Simulation summary

1. PtCu6Al in No. 166: EAM (force field) (remark: without LO-TO splitting) highest-frequency Γ mode without LO–TO splitting 294 cm⁻¹
2. Zn8Se7Te in R3m: PET-OMat-S (machine-learned potential) (remark: without LO-TO splitting) highest-frequency Γ mode without LO–TO splitting 227 cm⁻¹
3. ZrMoN2 in No. 25: SevenNet-0 (machine-learned potential) (remark: without LO-TO splitting) highest-frequency Γ mode without LO–TO splitting 566 cm⁻¹
4. HfIn in Pm-3m: PBEsol (remark: without LO-TO splitting) highest-frequency Γ mode without LO–TO splitting 148 cm⁻¹
5. GeSi7 in No. 215, -0.75% equibiaxial strain in (001): PET-OMat-S (machine-learned potential) (remark: without LO-TO splitting) highest-frequency Γ mode without LO–TO splitting 500 cm⁻¹
6. zirconium(IV) sulfide, ultrathin sheet, both in-plane lattice constants changed by +1.5%: PBEsol (remark: without LO-TO splitting) highest-frequency Γ mode without LO–TO splitting 355 cm⁻¹
7. Na6CdBr8 in No. 225: PBE+D3 (remark: without LO-TO splitting) highest-frequency Γ mode without LO–TO splitting 234 cm⁻¹
8. wurtzite CdSe in P63mc, +2% uniaxial strain along [0001]: PBEsol (remark: without LO-TO splitting) highest-frequency Γ mode without LO–TO splitting 180 cm⁻¹
9. InSb3Se2Te4 in No. 6: PET-OMat-S+D3(BJ) (machine-learned potential) (remark: without LO-TO splitting) highest-frequency Γ mode without LO–TO splitting 174 cm⁻¹
10. NiAs-type SnCu in No. 194, uniaxial strain ∥ [0001]: -4.5%: PBEsol (remark: without LO-TO splitting) highest-frequency Γ mode without LO–TO splitting 296 cm⁻¹
11. SnSSe in No. 12: LDA (remark: without LO-TO splitting) highest-frequency Γ mode without LO–TO splitting 305 cm⁻¹
12. Th2AlAu3 in P-6m2: MACE-MPA-0 (machine-learned potential) (remark: without LO-TO splitting) highest-frequency Γ mode without LO–TO splitting 223 cm⁻¹
13. Cd2SnMgO4 in Pmm2: MACE-MPA-0 (machine-learned potential) (remark: without LO-TO splitting) highest-frequency Γ mode without LO–TO splitting 524 cm⁻¹
14. HgZnS2 in P63mc, +2.4% uniaxial strain along [11-20]: r2SCAN (remark: without LO-TO splitting) highest-frequency Γ mode without LO–TO splitting 330 cm⁻¹
15. BaPbO2 in No. 123: PBEsol+D3(BJ) (remark: without LO-TO splitting) highest-frequency Γ mode without LO–TO splitting 298 cm⁻¹
16. Mg6SSe5 in No. 8: PET-OMAD-S (machine-learned potential) (remark: without LO-TO splitting) highest-frequency Γ mode without LO–TO splitting 336 cm⁻¹